Cr2Mn in C2/m, -3% biaxial strain in the (010) plane by r²SCAN => average DOS within approximately ±0.2 eV of the Fermi level 1.087 states/eV per atom, elastic strain energy 37.04 meV/atom, mean in-plane stress (negative in compression) -18.43 GPa
In4C2SSe in I-4 by optB88-vdW => CBM effective mass 0.03 m₀
ordered K2Na0.25Li0.75Sb in Imm2 by r²SCAN => orientationally averaged effective hole mass (harmonic average) 0.740 m₀
ScGe3O6H3 in R3m by LDA (remark: doubtful) => orientationally averaged effective hole mass (harmonic average) 3.917 m₀
Cr4CoGaS8 in F-43m by r²SCAN (remark: doubtful: it includes the strain energy of another functional's geometry) => formation energy per atom -0.90 eV per atom
Mg3Zn3S2Se4 in P3m1, at 1 GPa by PBEsol => orientationally averaged effective hole mass (harmonic average) 0.397 m₀
ordered Mg2SnS0.5Te2.5 in P3m1 by HSE06 => calculated minimum direct band gap 1.069 eV
CuInSn in P4_2/mmc by r²SCAN => length of lattice vector a 4.490 Å, c lattice constant 6.367 Å, calculated density 7.688 g/cc, mean NN distance 2.752 Å